Simulation summary

Crystal, Case, Functional, Remark, Result
interstitial hydrogen in amorphous indium gallium zinc oxide (In:Ga:Zn = 1:1:4), "156-atom sample no. 2, Fermi level at the conduction band minimum, against ½H2", HSE06 (relaxed in HSE06), "a learned potential made the glass; the activation energy is too high, to judge by measurements", "E_form,min + E_mig (long-range), charge +1 0.04 eV"
second intermediate in the aqueous cleavage of the Si-Si bond of SiH(SiH3)2-SiH3 (a cluster model of silicon) by F⁻, "2 further explicit waters, etchant at 1 mol/L, associative path; at this point: with the bond broken and a new group on the center", ωB97M-V/SMD//B3LYP-D4, -, Si-Si WBO (bond to leaving group) 0.07; q_IAO(central Si) 0.69 e; IAO charge q(Si) of the leaving atom -0.21 e; Si–F Wiberg index for the newly created bond 0.54